{"formula": "Na6ZnSb2", "sg": "C2/m", "xc": "DFT-PBEsol", "mean first-shell distance at the Sb site [angstrom]": 2.647}
{"formula": "Mn2Sc Laves phase", "xc": "DFT (LDA)", "electronic density of states near the Fermi level (within about 0.4 eV) [states/eV per atom]": 1.141}
{"formula": "Mg3SSe2", "sg": "P3m1", "case": "-1.5% uniaxial strain along [11-20]", "xc": "DFT-PBE", "mean transverse strain ε_trans [%]": 0.489}
{"formula": "CdMn5Se", "sg": "P4/mmm", "xc": "WC", "net magnetization [μ_B/atom]": 0.00}